Cl on O's site in amorphous Ga-Zn oxide (Ga:Zn = 1:5), mean over sites; DD-PBE0 (remark: a learned potential made the glass; not checked against measurements; some of its traps are shallow in r2SCAN, and may ionise in a larger cell); transition level below conduction band (+1/-1): 0.24 eV
amorphous In-Zn oxide (In:Zn = 1:1), O atom (bonded to 4 In at 2.09 to 2.45 Å), defect-free, quenched sample 3; r2SCAN with semicore states (remark: such values missed their lab check; a learned potential made the glass); quadrupole coupling C_Q of ¹⁷O: -2.15 MHz
a-Ga2O3, Ga atom (neighbours O at 1.91, 1.92, 1.94, 2.04 and 2.10 Å; nearest metal Ga at 2.98 Å; 4.47 Å from the defect) at an O vacancy (charge +1; the missing O was bonded to 3 Ga; nearest metals Ga at 1.7 Å, Ga at 2.0 Å, Ga at 2.8 Å, Ga at 3.1 Å and Ga at 3.4 Å); HSE06 on r2SCAN geometries (remark: not checked against measurements; a learned potential made the glass; it may ionize in a larger cell; this method's Ga and In couplings were 30 to 70% too small in two measured radicals; the isotropic part lacks core polarization; this form is never the stable one in HSE06); isotropic ⁶⁹Ga hyperfine coupling: 459 MHz; principal ⁶⁹Ga hyperfine value (smallest in size): 450 MHz; principal ⁶⁹Ga hyperfine value (middle in size): 450 MHz; principal ⁶⁹Ga hyperfine value (largest in size): 479 MHz
the gas-phase oxidative addition PtCl2(CO) + HI → PtHCl2I(CO); transition-state theory with Eckart tunneling on ωB97M-V//ωB97X-D3(BJ) (remark: this method missed its lab check on rates; overstated, as the saddle lies below the reactants; may be far slower at low pressure); log10 of the rate constant in cm³ molecule⁻¹ s⁻¹ (100 °C, high-pressure limit): -9.9; log10 of the rate constant in cm³ molecule⁻¹ s⁻¹ (200 °C, high-pressure limit): -10.4; log10 of the rate constant in cm³ molecule⁻¹ s⁻¹ (300 °C, high-pressure limit): -10.8; log10 of the rate constant in cm³ molecule⁻¹ s⁻¹ (400 °C, high-pressure limit): -11.1